Simulation summary

| formula | space group | functional | remark | result |
|---|---|---|---|---|
| KRbTl2O2 | Cm | HSE | without LO-TO splitting | highest phonon wavenumber at q = 0 (without LO–TO splitting) 366 cm^-1 |
| chalcopyrite AlAgSe2 | I-42d | r²SCAN | - | enthalpy of formation -0.74 eV per atom |
| ZrIr2Ga | P4/mmm | HSE | without LO-TO splitting | highest phonon wavenumber at q = 0 (without LO–TO splitting) 227 cm^-1 |
| Zr2Si3C5 | Imm2 | PET-OMat-S (machine-learned potential) | - | average volume per atom 11.7 Å³ per atom |